Simulation summary

Crystal  Symmetry  Case  Theory  Result
rhombohedral LaCuO3  -  under uniaxial strain of +2.4% in the [11-20] direction, other dimensions fixed  MACE-MPA-0 (machine-learned potential)  strain-induced change in total energy 4.758 meV atom⁻¹; uniaxial stress (tension positive) 5.134 GPa
CdZn2S2Se  R3m  -  DFT (PBEsol)  atomic volume 22 Å^3/atom
rhombohedral CdHgZn5Se7  R3m, No. 160  -  Stillinger-Weber (force field)  compression modulus 62 GPa
AuNiO2  R-3m  -  DFT (PBEsol)  atomic volume 11 Å^3/atom
Al7P2As5  R3m  on the lattice of Ga7P2As5  hybrid DFT (HSE06)  calculated Eg (direct) 3.016 eV
tetragonal TaRh2Ni  P4/mmm, No. 123  -  optB88-vdW  atomic volume 14 Å^3/atom
orthorhombic Ca2ZnO3  Immm, No. 71  -  DFT (r2SCAN)  heat of formation -2.6 eV/atom
orthorhombic Sn3SiGe4  Amm2, No. 38  biaxially strained by +1% in the (100) plane  rev-vdW-DF2  wavenumber of the lowest-lying optical phonon at the Brillouin zone centre (negative if imaginary) 39.65 cm^-1
tetragonal Y3Au2Ga  P4/mmm, No. 123  under uniaxial strain of -0.75% in the [100] direction  DFT (r2SCAN)  unit-cell edge length c 10.86 Å; theoretical density 8.821 g cm⁻³; average nearest-neighbor distance 3.089 Å; shortest Ga–X distance (X in the first shell) 3.094 Å; distance from gallium to the furthest atom in its first coordination sphere 3.094 Å; average Poisson strain 0.246 %
B2 RhAl  Pm-3m, No. 221  under uniaxial strain of -1% in the [110] direction  DFT (r2SCAN)  calculated Eg 0.0 eV
orthorhombic Pd5PtAg2  Immm, No. 71  -  PET-MAD-S 1.6 (machine-learned potential)  compression modulus 160 GPa
orthorhombic TaPd2  Immm, No. 71  -  r²SCAN+rVV10  calculated Eg 0.0 eV